DFT results

r²SCAN+rVV10 gives Sr3OTe2 in C2/c, no. 15 a mean electron mass of 0.91 electron masses.
r²SCAN+rVV10 gives BiCl in C2/m, no. 12 a mean electron mass of 0.25 electron masses.
r²SCAN+rVV10 gives Ac(OH)Br2 in P2_1/m, no. 11 a mean electron mass of 0.64 electron masses.
r2SCAN predicts that Ag3(AsO4)2 in P21/c has a mean electron mass of 3.20 electron masses.
r2SCAN predicts that TlBO2 in P41 has a mean electron mass of 1.20 electron masses.
r2SCAN gives Na2SO4-V a mean electron mass of 0.53 electron masses.
r2SCAN gives LiAm(CN2)2 in P2_1/m, no. 11 a mean electron mass of 6.30 electron masses.
r²SCAN+U predicts that NaCo2(SeO4)2(OH)·H2O in Cm, no. 8 has a mean electron mass of 0.56 electron masses.
r²SCAN+rVV10 predicts that Rb4Pa3US12 in Im-3m, no. 229 has a mean electron mass of 7.30 electron masses.
r²SCAN+rVV10 predicts that BaLaAuTe3 in Cmcm has a mean electron mass of 0.78 electron masses.
r2SCAN predicts that Cu2VO3(PO4) in Cm, no. 8 has a mean electron mass of 7.50 electron masses.
r²SCAN+U gives LiNiGeO4 in Imma, no. 74 a mean electron mass of 2.20 electron masses.
r²SCAN+rVV10 gives SnGeS2 in Pmn2_1, no. 31 a mean electron mass of 0.40 electron masses.
r2SCAN predicts that ScFe2Si2 in Pbcm, no. 57 has a mean electron mass of 2.60 electron masses.
r²SCAN+rVV10 gives WS8Cl6 in P-1, no. 2 a mean electron mass of 13.00 electron masses.
r²SCAN+rVV10 gives 2H-VS2 a mean electron mass of 2.20 electron masses.
r2SCAN gives Ba3Sn2 in P4_32_12, no. 96 a mean electron mass of 1.40 electron masses.
r²SCAN+rVV10 predicts that Cs2RbAcCl6 in C2/m has a mean electron mass of 0.47 electron masses.
r²SCAN+rVV10 predicts that Sr4Te2SeS in P2/m has a mean electron mass of 0.40 electron masses.
r2SCAN predicts that Ag2AuPS4 in Fmm2 has a mean electron mass of 0.25 electron masses.
r2SCAN gives Li2AgSbS4 in I-4, no. 82 a mean electron mass of 0.56 electron masses.
r2SCAN predicts that La2CuO4 in Cmce, no. 64 has a mean electron mass of 1.70 electron masses.
r2SCAN gives Y2Ag3BiSe6 in C2/m, no. 12 a mean electron mass of 0.42 electron masses.
r²SCAN+rVV10 predicts that C3H4KN3O4 in C2/m, no. 12 has a mean electron mass of 5.00 electron masses.